Calculated properties

With RPBE, we obtain for grain-boundary Mg in bcc Mo, S3 (111)[1-10] symmetric tilt boundary (one solute atom per 0.69 nm²) (remark: only its sign in r2SCAN was checked against measurements) a Rice-Wang change in cleavage work per impurity atom (negative when embrittling), impurity at its minimum-energy site on either cleaved surface of -1.06 eV.
Calculations on Ag at the [-111] Σ13 (431) symmetric tilt grain boundary in fcc Cu (one solute atom per 0.98 nm²) with DFT (PBEsol) (remark: only its sign in r2SCAN was checked against measurements) yield a Rice-Wang change in work of separation per solute atom, solute left in its as-cleaved position (negative if embrittling) of 0.08 eV.